DFT results

Formula & Space group & Theory & V/N [Å^3/atom] \\
\hline
ordered ZrS$_{1.25}$Se$_{0.75}$ & No. 8 & DFT (PBEsol) & 24 \\
Zn$_{4}$PtFeMn$_{2}$ & No. 47 & DFT (r2SCAN) & 14 \\
WHfC$_{2}$ & No. 123 & PET-MAD-S 1.6 (machine-learned potential) & 11 \\
ZnGaAlSe4 & I-4 & DFT (PBEsol) & 24 \\
AlP (aluminum phosphide) & No. 187 & DFT (r2SCAN) & 17 \\
RuScGe$_{2}$ & No. 225 & DFT (PBEsol) & 15 \\
Si2GeSn & R3m & DFT (LDA) & 23 \\
PdTiSi$_{2}$ & No. 31 & PET-OMat-S (machine-learned potential) & 15 \\